formula	system	method	remark	result
reaction Rh(MeCp)(chd)* → Rh(cyclo[C(CH2)CHCHCHCH])(chd)* + H* on Rh(211) precovered with 7.9 NH per nm²	1.78 nm² cell, chd: 1,3-cyclohexadiene	harmonic transition-state theory on RPBE//rev-vdW-DF2	may be too fast, as any rise to the separated fragments isn't counted	log10(reaction probability per collision from the gas) at 300 °C, site blocking by the layer ignored -26.3
rearranged clean β-Si3N4(0001) + 4.0 H(ads) per nm²	reaction 1/2 H2(g) → H(surface), 1.50 nm² surface cell	rev-vdW-DF2//r2SCAN+rVV10	not checked against measurements; its edge-sharing tetrahedra may be unusually reactive	average ΔE of reaction over the coverage range from zero to the present coverage -1.33 eV; mean differential reaction energy over the coverage step from 2.7 per nm² to this coverage -1.33 eV